Computed values

formula & space group & theory & result \\
\hline
NpMg₂Tl₃Se₆ & C2/m & r2SCAN+rVV10 & zz component of the Mg electric-field-gradient tensor in its principal axis system 0.169 ×10²¹ V/m²; magnesium electric field gradient (EFG) asymmetry parameter 0.05; magnitude of CQ(Mg) 0.815 MHz; Mg NQR frequency ν_NQR (highest line) 0.244 MHz \\
Pt₂LaBaSb₂ & P3̄m1 & r2SCAN+rVV10 & zz component of the Ba electric-field-gradient tensor in its principal axis system -3.75 ×10²¹ V/m²; barium electric field gradient (EFG) asymmetry parameter 0.00; magnitude of CQ(Ba) 21.4 MHz; Ba NQR frequency ν_NQR (highest line) 10.7 MHz; zz component of the La electric-field-gradient tensor in its principal axis system -2.28 ×10²¹ V/m²; lanthanum electric field gradient (EFG) asymmetry parameter 0.00 \\
Sc₂Ba₃O₇ & I4/mmm & r2SCAN & zz component of the Sc electric-field-gradient tensor in its principal axis system 0.62 ×10²¹ V/m²; scandium electric field gradient (EFG) asymmetry parameter 0.00; magnitude of CQ(Sc) 3.31 MHz; Sc NQR frequency ν_NQR (highest line) 0.709 MHz \\
Zn₁₁MnHf & C2/m & r2SCAN & zz component of the Hf electric-field-gradient tensor in its principal axis system -11.5 ×10²¹ V/m²; hafnium electric field gradient (EFG) asymmetry parameter 0.14; magnitude of CQ(Hf) 939 MHz; Hf NQR frequency ν_NQR (highest line) 201 MHz; zz component of the Mn electric-field-gradient tensor in its principal axis system 2.52 ×10²¹ V/m²; manganese electric field gradient (EFG) asymmetry parameter 0.80 \\
CuPd₁₄Ti & P4/mmm & r2SCAN & zz component of the Ti electric-field-gradient tensor in its principal axis system -0.98 ×10²¹ V/m²; titanium electric field gradient (EFG) asymmetry parameter 0.00; magnitude of CQ(Ti) 5.87 MHz; Ti NQR frequency ν_NQR (highest line) 1.26 MHz; zz component of the Cu electric-field-gradient tensor in its principal axis system 0.99 ×10²¹ V/m²; copper electric field gradient (EFG) asymmetry parameter 0.00 \\
Al₄Ti₈CO₃ & P3̄m1 & r2SCAN & zz component of the C electric-field-gradient tensor in its principal axis system 0.43 ×10²¹ V/m²; carbon electric field gradient (EFG) asymmetry parameter 0.00 \\
K2Li(SCN)3 & Pna21 & r2SCAN & zz component of the Li electric-field-gradient tensor in its principal axis system 0.155 ×10²¹ V/m²; lithium electric field gradient (EFG) asymmetry parameter 0.29; magnitude of CQ(Li) 0.150 MHz; Li NQR frequency ν_NQR (highest line) 0.076 MHz \\
C₉H₁₄F₆N₃P & P1̄ & r2SCAN+rVV10 & zz component of the P electric-field-gradient tensor in its principal axis system 0.14 ×10²¹ V/m²; phosphorus electric field gradient (EFG) asymmetry parameter 0.61 \\
SnNbHf & I4mm & r2SCAN & zz component of the Hf electric-field-gradient tensor in its principal axis system -7.37 ×10²¹ V/m²; hafnium electric field gradient (EFG) asymmetry parameter 0.00; magnitude of CQ(Hf) 600 MHz; Hf NQR frequency ν_NQR (highest line) 129 MHz; zz component of the Nb electric-field-gradient tensor in its principal axis system -3.92 ×10²¹ V/m²; niobium electric field gradient (EFG) asymmetry parameter 0.00 \\
Nb4W2Ge3C3 & C2/c & r2SCAN & zz component of the W electric-field-gradient tensor in its principal axis system -4.29 ×10²¹ V/m²; tungsten electric field gradient (EFG) asymmetry parameter 0.33 \\
Cu2Au12Zn5 & C2/m & r2SCAN & zz component of the Cu electric-field-gradient tensor in its principal axis system 1.53 ×10²¹ V/m²; copper electric field gradient (EFG) asymmetry parameter 0.26; magnitude of CQ(Cu) 8.15 MHz; Cu NQR frequency ν_NQR (highest line) 4.12 MHz \\
orthorhombic AgTaO3 & Cmcm & r2SCAN & zz component of the Ta electric-field-gradient tensor in its principal axis system 0.89 ×10²¹ V/m²; tantalum electric field gradient (EFG) asymmetry parameter 0.61; magnitude of CQ(Ta) 68.4 MHz; Ta NQR frequency ν_NQR (highest line) 14.1 MHz \\
FeRh2Cu & P4/mmm & r2SCAN & zz component of the Fe electric-field-gradient tensor in its principal axis system 0.45 ×10²¹ V/m²; iron electric field gradient (EFG) asymmetry parameter 0.00; zz component of the Rh electric-field-gradient tensor in its principal axis system 2.67 ×10²¹ V/m²; rhodium electric field gradient (EFG) asymmetry parameter 0.00; zz component of the Cu electric-field-gradient tensor in its principal axis system 1.72 ×10²¹ V/m²; copper electric field gradient (EFG) asymmetry parameter 0.00 \\
MoNdBa₂O₆ & P1̄ & r2SCAN+U & zz component of the Ba electric-field-gradient tensor in its principal axis system -2.72 ×10²¹ V/m²; barium electric field gradient (EFG) asymmetry parameter 0.78; magnitude of CQ(Ba) 15.5 MHz; Ba NQR frequency ν_NQR (highest line) 8.52 MHz; zz component of the Mo electric-field-gradient tensor in its principal axis system 6.63 ×10²¹ V/m²; molybdenum electric field gradient (EFG) asymmetry parameter 0.11 \\
Ca3In2(SeO3)6 & R-3c & r2SCAN & zz component of the Ca electric-field-gradient tensor in its principal axis system 1.41 ×10²¹ V/m²; calcium electric field gradient (EFG) asymmetry parameter 0.22; magnitude of CQ(Ca) 1.39 MHz; Ca NQR frequency ν_NQR (highest line) 0.296 MHz; zz component of the Se electric-field-gradient tensor in its principal axis system -36.3 ×10²¹ V/m²; selenium electric field gradient (EFG) asymmetry parameter 0.14 \\
ZnV4S8 & F-43m & r2SCAN & zz component of the Zn electric-field-gradient tensor in its principal axis system 0.00 ×10²¹ V/m²; zz component of the V electric-field-gradient tensor in its principal axis system -0.45 ×10²¹ V/m²; vanadium electric field gradient (EFG) asymmetry parameter 0.00; magnitude of CQ(V) 0.563 MHz; V NQR frequency ν_NQR (highest line) 0.121 MHz \\